Calculated properties

Calculations on TaWMoN₃ (space group R3) with LAK yield a density of states within about 0.2 eV of the Fermi level of 0.499 states/eV per atom. With v2-sregTM, we obtain for CaIrCu (space group Imma) a density of states within about 0.2 eV of the Fermi level of 0.796 states/eV per atom. With r2SCAN+SOC, we obtain for SnGe₂ (space group P-3m1) a density of states within about 0.2 eV of the Fermi level of 0.031 states/eV per atom. Calculations on PtNO₂F₆ (space group Cmmm) with LDA yield a density of states within about 0.2 eV of the Fermi level of 0.748 states/eV per atom, a spin polarisation near the Fermi level of -59.31 % and a largest spin moment on one atom of 0.448 μB. Calculations on Y₂Fe₄Si₃Ge (space group Amm2) (+2.4% (001) biaxial strain, out-of-plane dimension fixed) with HISS+SOC yield a density of states within about 0.2 eV of the Fermi level of 0.365 states/eV per atom. With LDA, we obtain for Bi₃GaP₄ (space group Pm) (with the lattice vectors of In₃GaP₄) a density of states within about 0.2 eV of the Fermi level of 0.343 states/eV per atom. With SCAN+rVV10, we obtain for 1T-tantalum ditelluride (space group P-3m1) a density of states within about 0.2 eV of the Fermi level of 0.578 states/eV per atom and a mean Fermi velocity of 5.258 10⁵ m/s. Calculations on La2Ni2AsP (space group P-6m2) with r2SCAN yield a density of states within about 0.2 eV of the Fermi level of 0.408 states/eV per atom, a Drude plasma energy (mean over directions) of 2.624 eV, a Drude plasma energy (in the basal plane) of 2.989 eV, a Drude plasma energy (along c) of 1.669 eV, a resistivity times mean free path, ρλ (mean over directions) of 29.43 10⁻¹⁶ Ω m² and a resistivity times mean free path, ρλ (in the basal plane) of 23.34 10⁻¹⁶ Ω m².